{"compound": "CuCsC2", "space_group": "P4_2/mmc, #131", "system": "neutral copper-site vacancy (V_{Cu}), 32-atom simulation cell, with respect to the elemental phases", "method": "DFT-r2SCAN", "formation enthalpy [eV]": 3.55}
{"compound": "Sn3PtSr3", "space_group": "P-1, #2", "system": "antimony atom occupying a tin lattice site (Sb_{Sn}) (next to 1 Pt and 1 Sn), 1 of 12 replaced", "method": "DFT-r2SCAN", "substitutional energy [eV]": -0.65}